Calculated properties

| Crystal | Space group | Case | Theory | Remark | Result |
|---|---|---|---|---|---|
| bare monoclinic ZrO2(-111) | - | Cl atom (bonded to Si, and to Zr of the surface; one of 2 alike) of intact adsorbed SiCl4, coverage 0.75 per nm² | PBEsol ΔSCF on r²SCAN+rVV10 geometries | its lab check passed, but had no case like this; at best metastable, as a reacted form is lower | BE(Cl 2p3/2) relative to E$_{vac}$ of the surface prior to adsorption (single-line experimental calibration) 204.27 eV |
| TaC | Fm$\bar{3}$m | vacancy-assisted Sb migration, substitutional on the Ta site, paired with V_Ta | DFT-r2SCAN | - | QTAIM charge of Sb in the ground-state configuration 1.82 e; Sb magnetic moment in the lowest-energy configuration 0 Bohr magnetons; relaxation volume Ω$_{rel}$ of the lowest-energy state 2.8 Å³; minimum Sb-C distance in the ground state 2.17 angstrom |
| α-cristobalite SiO$_{2}$(101) with 4.9 Si-H per nm² | - | etch step (*O)3SiH + H2O(g) → (*O)2SiH(OH) + *OH (H2O breaking the Si-O back bond), supercell cross-section 1.63 nm² | HSE06-D3(BJ)//r²SCAN+rVV10 | r2SCAN+rVV10 missed its lab check on barriers | energy barrier from the adsorbed reactants to the transition state 1.49 eV; saddle-point energy relative to the separated-reactant asymptote 1.28 eV; reverse activation energy 0.74 eV; overall activation energy (maximum energy increase from any state to any subsequent state) 1.49 eV |
| anatase TiO$_{2}$ | - | Y$_{\mathrm{Ti}}$, charge 0, spin 1/2, about C2v symmetry, nucleus: O with 2 Ti at 2.14 Å and 1 Y at 2.33 Å, with the most spin | r²SCAN on HSE06 geometries | a lower, rearranged state exists | eQV_zz/h at the ¹⁷O nucleus -13.7 MHz; net spin within the atom's Voronoi cell 0.844 electrons |
| Si(110) with adsorbed H covering the rest of the surface | - | band of the antisymmetric deformation of GeH3 bonded to Ge (2 modes per cell) at the reacting site after the step GeH4(g) → GeH3* + H* (at two bonded surface atoms (bare Ge and bare Ge)), supercell cross-section 1.3 nm² | DFT-PBEsol | the product may have lower forms | intensity-weighted harmonic frequency ΣI_iω_i/ΣI_i 835 cm⁻¹ |
| amorphous indium-gallium oxide (3:1 In:Ga) | - | O atom (bonded to 3 In; 3.09 Å from the defect) at an O vacancy holding two H (charge +2; as one H on metal and a hydroxyl; the missing O was bonded to 4 In; nearest metals In at 2.2 Å, In at 2.2 Å, In at 2.2 Å, In at 2.7 Å and In at 3.8 Å) | HSE06 on r²SCAN geometries | such values missed their lab check; a learned potential made the glass | ¹⁷O NMR quadrupolar coupling parameter C_Q 4.50 MHz |
| clean Mo(110) surface after addition of 3.6 H/nm² | - | recoil ejection of H from the surface, outermost H atom with 3 H-Mo bonds to the surface, 3.306 eV recoil along the outward surface normal, 0.84 nm² cell, 0 K, single trajectory | r²SCAN molecular dynamics | - | force on hydrogen directed back towards the surface at 2.19 fs 1.61 eV/Å; force on hydrogen directed back towards the surface at 4.71 fs 1.95 eV/Å; force on hydrogen directed back towards the surface at 7.39 fs 1.71 eV/Å; force on hydrogen directed back towards the surface at 11.99 fs 0.68 eV/Å; force on hydrogen directed back towards the surface at 18.72 fs 0.28 eV/Å |
| wet-etch step in which aqueous F⁻ breaks the Ti-N bond of TiF$_{3}$-NHTi(OH)$_{3}$ (a surface cluster model of surface-oxidized titanium nitride) | - | 3 extra explicit H2O, [etchant] = 1 M, incoming ligand coordinates to the metal first | PBE0-D3(BJ)/SMD//B3LYP-D4 | this method missed its lab check; the metal has fewer neighbors than in many solids, so may react far more easily than its film; the metal may hold too few waters; ωB97M-V's barriers on metals are below measured ones; forms with a further bridge, which can be much lower, were left out | Gibbs free energy barrier at 25 °C (largest rise from the reactants or any preceding minimum) 22.6 kJ/mol; per-bond log10 TST rate (rate in s⁻¹) for 1 M etchant at T = 25 °C 8.8 |
| oxygen interstitial close to the amorphous Hf$_{0.5}$Zr$_{0.5}$O$_{2}$/amorphous SiO$_{2}$ interface | - | 4.0 Å inside amorphous Hf$_{0.5}$Zr$_{0.5}$O$_{2}$ from interface 1, 3×Hf + 1×O bonding in charge state +2, 1×Hf + 1×Si in charge state -2 | DFT-HSE06 | one site in one model; its depth differs with its charge | net spin polarization N↑ − N↓ in charge state -1 1 Bohr magnetons; shortest bond length of the O atom, to Si, charge state -1 1.581 angstrom; intrinsic atomic orbital charge, O atom, q = -1 -0.86 e; largest atomic Hirshfeld spin population, on O, charge state -1 0.59 Bohr magnetons |
| short-circuited capacitor of tetragonal P4mm PbZr$_{0.5}$Ti$_{0.5}$O$_{3}$(001) with Ir-terminated IrAl(001) electrodes | - | 16 cation planes thick, ending in (Zr,Ti)O2 below and PbO above, ordered alloy, CsCl-type IrAl strained to fit the film, abrupt single-domain model, polarized away from the top interface | r²SCAN+rVV10 | not checked against measurements | average out-of-plane polar cation–anion displacement in the bulk 0.42 angstrom |
| amorphous indium-zinc oxide (1:5 In:Zn) | - | O atom (bonded to 1 In and 3 Zn; 3.73 Å from the defect) at interstitial H (charge +1; as a hydroxyl; nearest metals Zn at 2.3 Å, Zn at 2.4 Å, Zn at 2.5 Å, Zn at 2.5 Å and Zn at 2.8 Å) | DFT-r2SCAN | such values missed their lab check; a learned potential made the glass | ¹⁷O NMR quadrupolar coupling parameter C_Q 2.47 MHz; quadrupole asymmetry parameter η 0.48 |
| NiSi$_{2}$ | Fm$\bar{3}$m | random distribution of Cu on the Si sublattice, c = 2.9/100 per lattice site, or 4% relative to Si sites only, static ions, directional average | LDA + Kubo-Greenwood on PBEsol geometries | the extrapolation to zero broadening is over 20% unsure | ρ$_{0}$ 14.7 μΩ·cm; residual electrical resistivity normalized by defect concentration 5.1 μΩ cm per % of sites |